Calculated properties

With r2SCAN+rVV10, we obtain for Sr<sub>4</sub>As<sub>2</sub>O(001) (I4/mmm) covered by TiW(100) (Fd-3m) [bcc (100)] a smallest cross-interface atomic separation of 2.74 Å and an interface dipole Δ of 2.15 eV.